Simulation summary

Within r2SCAN+rVV10, MoP₂S₂ (space group P-3m1) is found to have a crystallographic density D_x of 3.82 g/cm3, a decomposition energy (negative if stable) of 24 meV atom⁻¹ and a cohesive energy of 4.42 eV/atom. Fe2O(PO4) (space group I41/amd) was studied in r2SCAN+U, where its crystallographic density D_x equals 4.11 g/cm3 and its decomposition energy (negative if stable) equals 4 meV atom⁻¹. In experiments on Fe2O(PO4) (α, Pnma), the density is 4.039 g/cm³ (single crystal). Within r2SCAN+rVV10, VP (space group P6₃/mmc) is found to have a crystallographic density D_x of 4.76 g/cm3, a cohesive energy of 5.03 eV/atom and an electronic density of states at the Fermi level N(E_F) of 0.569 per eV per atom. When VP (hexagonal, P63/mmc) is measured, the density is 5 g/cm³ (theoretical density). Ga₂SnVO₄ (space group P1) was studied in r2SCAN+U+rVV10, where its crystallographic density D_x equals 5.81 g/cm3, its decomposition energy (negative if stable) equals 79 meV atom⁻¹ and its electronic density of states at the Fermi level N(E_F) equals 0.08 per eV per atom. Within r2SCAN+U, Na₂WTcO₆ (space group P2₁/c) is found to have a crystallographic density D_x of 6.28 g/cm3. Within r2SCAN, Zr₃Mo₂Co₂Si₂ (space group P2₁/m) is found to have a crystallographic density D_x of 7.39 g/cm3, a decomposition energy (negative if stable) of 148 meV atom⁻¹, a cohesive energy of 5.68 eV/atom and an electronic density of states at the Fermi level N(E_F) of 0.49 per eV per atom. BiSbTe3 (space group P21/m) was studied in r2SCAN+rVV10, where its crystallographic density D_x equals 6.93 g/cm3, its decomposition energy (negative if stable) equals -1 meV atom⁻¹ and its cohesive energy equals 2.75 eV/atom. Within r2SCAN, AlMo4N5 (space group P63/mmc) is found to have a crystallographic density D_x of 8.22 g/cm3, a decomposition energy (negative if stable) of 195 meV atom⁻¹, a cohesive energy of 5.57 eV/atom and an electronic density of states at the Fermi level N(E_F) of 0.42 per eV per atom. ScWGe₂ (space group Pbam) was studied in r2SCAN, where its crystallographic density D_x equals 8.99 g/cm3, its decomposition energy (negative if stable) equals 39 meV atom⁻¹, its cohesive energy equals 5.35 eV/atom and its electronic density of states at the Fermi level N(E_F) equals 0.38 per eV per atom. Within r2SCAN+rVV10, Si₂O₃NH (space group I-42d) is found to have a crystallographic density D_x of 1.70 g/cm3, a decomposition energy (negative if stable) of 46 meV atom⁻¹ and a cohesive energy of 5.83 eV/atom. Sc₆CoSb₂ (space group P-62m) was studied in PBEsol, where its crystallographic density D_x equals 5.02 g/cm3, its decomposition energy (negative if stable) equals 16 meV atom⁻¹ and its electronic density of states at the Fermi level N(E_F) equals 1.30 per eV per atom. Within r2SCAN+rVV10, RhC₂O₅ (space group Pca2₁) is found to have a crystallographic density D_x of 3.38 g/cm3, a decomposition energy (negative if stable) of 79 meV atom⁻¹ and a cohesive energy of 5.59 eV/atom. Within r2SCAN, Fe₃SnSi (space group P4/nmm) is found to have a crystallographic density D_x of 7.16 g/cm3, a decomposition energy (negative if stable) of 73 meV atom⁻¹, a cohesive energy of 4.49 eV/atom and an electronic density of states at the Fermi level N(E_F) of 0.59 per eV per atom. Na₂CuP (space group Cmcm) was studied in r2SCAN+rVV10, where its crystallographic density D_x equals 3.05 g/cm3, its decomposition energy (negative if stable) equals -39 meV atom⁻¹ and its cohesive energy equals 2.94 eV/atom. Cs₂BiCu₃F₁₁ (space group Pm) was studied in r2SCAN+U, where its crystallographic density D_x equals 5.12 g/cm3 and its decomposition energy (negative if stable) equals 26 meV atom⁻¹. Within r2SCAN, ScTa₆Ge (space group P-1) is found to have a crystallographic density D_x of 13.54 g/cm3, a decomposition energy (negative if stable) of 39 meV atom⁻¹, a cohesive energy of 7.17 eV/atom and an electronic density of states at the Fermi level N(E_F) of 1.00 per eV per atom. Within r2SCAN, VPdGe₂ (space group P2₁/m) is found to have a crystallographic density D_x of 7.92 g/cm3, a decomposition energy (negative if stable) of 128 meV atom⁻¹, a cohesive energy of 4.38 eV/atom and an electronic density of states at the Fermi level N(E_F) of 0.27 per eV per atom. Within r2SCAN, Ni₅FeTe₄ (space group Pc) is found to have a crystallographic density D_x of 7.68 g/cm3, a decomposition energy (negative if stable) of 200 meV atom⁻¹, a cohesive energy of 3.69 eV/atom and an electronic density of states at the Fermi level N(E_F) of 0.66 per eV per atom. oP10-CrB₄ was studied in r2SCAN, where its crystallographic density D_x equals 4.34 g/cm3, its decomposition energy (negative if stable) equals -61 meV atom⁻¹, its cohesive energy equals 5.92 eV/atom and its electronic density of states at the Fermi level N(E_F) equals 0.07 per eV per atom. In experiments on it, the density is 4.25 g/cm³ (theoretical density). RhV₂O₅ (space group C2/c) was studied in r2SCAN+U, where its crystallographic density D_x equals 5.71 g/cm3 and its electronic density of states at the Fermi level N(E_F) equals 0.126 per eV per atom. Within r2SCAN+U, CuCd₃Os₄O₁₄ (space group C2) is found to have a crystallographic density D_x of 8.87 g/cm3, a decomposition energy (negative if stable) of 33 meV atom⁻¹ and an electronic density of states at the Fermi level N(E_F) of 0.03 per eV per atom. Within r2SCAN, Zn₂Ga₂O₅ (space group Cmcm) is found to have a crystallographic density D_x of 5.55 g/cm3, a decomposition energy (negative if stable) of 97 meV atom⁻¹ and a cohesive energy of 4.37 eV/atom. Within r2SCAN, HfWRu (space group P3m1) is found to have a crystallographic density D_x of 15.54 g/cm3, a decomposition energy (negative if stable) of 159 meV atom⁻¹, a cohesive energy of 7.29 eV/atom and an electronic density of states at the Fermi level N(E_F) of 0.23 per eV per atom. RhSb2 (space group Pnnm) was studied in r2SCAN+rVV10, where its crystallographic density D_x equals 8.72 g/cm3, its cohesive energy equals 4.29 eV/atom and its electronic density of states at the Fermi level N(E_F) equals 0.222 per eV per atom. Measurements on RhSb2 (P21/c) find a density of 8.89 g/cm³ (X-ray density). Within PBEsol, TiTaCo6 (space group Fm-3m) is found to have a crystallographic density D_x of 10.71 g/cm3, a decomposition energy (negative if stable) of 3 meV atom⁻¹ and an electronic density of states at the Fermi level N(E_F) of 1.07 per eV per atom. Ba₂Y₂S₅ (space group C2/m) was studied in r2SCAN, where its crystallographic density D_x equals 3.87 g/cm3, its decomposition energy (negative if stable) equals 75 meV atom⁻¹ and its cohesive energy equals 5.41 eV/atom. SrCO3 (space group C2/c) was studied in r2SCAN, where its crystallographic density D_x equals 3.85 g/cm3, its decomposition energy (negative if stable) equals 309 meV atom⁻¹ and its cohesive energy equals 5.74 eV/atom. As measured, SrCO3 (strontianite, Pnma) has a density of 3.7 g/cm³ (298 K). Within r2SCAN+rVV10, MgRu₃Sb₃ (space group P2/m) is found to have a crystallographic density D_x of 9.08 g/cm3, a decomposition energy (negative if stable) of 135 meV atom⁻¹, a cohesive energy of 4.47 eV/atom and an electronic density of states at the Fermi level N(E_F) of 0.48 per eV per atom. Within HSE06, CdZn₃Si₄As₈ (space group P-4) is found to have a crystallographic density D_x of 4.76 g/cm3 and a decomposition energy (negative if stable) of 9 meV atom⁻¹. Within r2SCAN+rVV10, ZnBe₂Te₃ (space group Cc) is found to have a crystallographic density D_x of 5.33 g/cm3 and a decomposition energy (negative if stable) of 16 meV atom⁻¹. Within r2SCAN+rVV10, La₂S₅ (space group Immm) is found to have a crystallographic density D_x of 3.76 g/cm3 and a cohesive energy of 4.96 eV/atom. In₃WO₆ (space group R3) was studied in r2SCAN+U, where its crystallographic density D_x equals 7.98 g/cm3, its decomposition energy (negative if stable) equals 94 meV atom⁻¹ and its electronic density of states at the Fermi level N(E_F) equals 0.02 per eV per atom.